AlCd$_{2}$LiSe$_{4}$ (I$\bar{4}$2m) was studied in N12 (remark: without LO-TO splitting), where its top optical phonon equals 354 cm-1.